[r²SCAN+rVV10] a-Al2O3 (7.2 OH nm⁻²) with adsorbed Mo(C6H6) formed from Mo(C6H6)2 by release of C6H6, H2 adsorbed, surface cell area 1.11 nm² (remark: one patch of a glass that a learned potential made; the precursor's own reaction is doubtful; the slab has a lower form): change in the cell's dipole moment on adsorption (positive if its positive end points outward) = 0.01 e Å, zero-point correction to the adsorption energy = 0.16 eV, harmonic entropy of adsorption (250 °C, 1 bar) = -125 J/(mol K)
[r²SCAN+rVV10] methylated a-SiO2 slab modeling SiOCH, bearing 2.8 Si-CH3 groups and 1.4 OH groups per nm², phenylphosphonic acid adsorbed, surface cell area 1.45 nm² (remark: one patch of a glass that a learned potential made; the slab may have a lower form): change in the cell's dipole moment on adsorption (positive if its positive end points outward) = -0.08 e Å, zero-point correction to the adsorption energy = 0.06 eV, harmonic entropy of adsorption (250 °C, 1 bar) = -215 J/(mol K)
[r²SCAN+rVV10] amorphous Si3N4, surface groups: 4.3 NH2/nm² + 4.3 NH/nm², tetraisopropoxohafnium adsorbed, surface cell area 2.33 nm² (remark: one patch of a glass that a learned potential made; the slab has a lower form): change in the cell's dipole moment on adsorption (positive if its positive end points outward) = 0.08 e Å, zero-point correction to the adsorption energy = 0.11 eV, harmonic entropy of adsorption (250 °C, 1 bar) = -299 J/(mol K)